First-principles data

* Co5Pd (P-3m1): r²SCAN lattice constant a 2.549 Å, lattice constant c 24.62 Å
* barium gallium germanide BaGa2Ge2 (Cmcm), (1 0 0) face, thickness t = 8.8 Å: PBEsol density of states within about 0.2 eV of the Fermi level 0.328 states/eV per atom
* (1 1 0) Ge3C2 surface (Imm2), thickness t = 4.9 Å: r2SCAN+SOC (remark: doubtful: it includes the strain energy of another functional's geometry) surface energy 1.70 J/m2
* silicon diselenide (SiSe2) (P2_1/c), Ir_Si defect (site 2 of 2), 1 out of 8: rVV10 (remark: doubtful) net spin moment of the cell 0.124 μB, largest spin moment on one atom 0.049 μB
* NaICl2 (R-3m), V_Cl^{0} defect, periodic cell with 28 atoms: DD-r2SCANH (remark: doubtful: the run may have ended in a false, metastable or unconverged electronic or spin state) calculated widest gap near the Fermi level 2.544 eV, calculated gap between filled and empty levels 2.544 eV, net spin moment of the cell 1 μB, largest spin moment on one atom 0.572 μB
* RaMnSbF (P4/nmm), (100) surface, 9.0 Å film: PBEsol (remark: not the ground state) surface energy 0.48 J/m2
* epsilon-indium monoselenide, Mo_Se defect (site 1 of 2), 1 out of 16: optB88-vdW+U net spin moment of the cell 4 μB, largest spin moment on one atom 3.052 μB
* Zn-kapellasite (H6Cu3ZnO6Cl2), Ag_Cu defect, 1 out of 6: BEEF-vdW net spin moment of the cell 5.993 μB, largest spin moment on one atom 0.624 μB
* Ca6IrAg5 intermetallic (Cmmm): PBEsol bulk modulus 48 GPa
* zirconium titanium sulfide Zr2TiS6, atomically thin sheet: r²SCAN ionization energy 6.60 eV
* Mo3Al2C (P4132), P substituting for C, 1 in 4: HISS density of states within about 0.4 eV of the Fermi level 0.479 states/eV per atom
* strontium rhodium silicide SrRh4Si3 (P4/mmm): rev-vdW-DF2 density of states within about 0.4 eV of the Fermi level 0.370 states/eV per atom